- KTaO3 (Pm-3m), Co substituting for Ta, 1 in 8: DFT (r2SCAN) a-axis length 3.979 angstrom, average nearest-neighbor distance at the 6-coordinate dopant site 1.946 angstrom, ΔV/V (per-atom volumes) -0.850 %
- NaH$_3$PNO$_3$ (P6$_3$), Cd-on-Na substitution (Cd$_\text{Na}$), 1 out of 6: DFT (r2SCAN) a-axis length 5.793 angstrom, average nearest-neighbor distance at the 6-coordinate dopant site 2.576 angstrom, ΔV/V (per-atom volumes) 3.726 %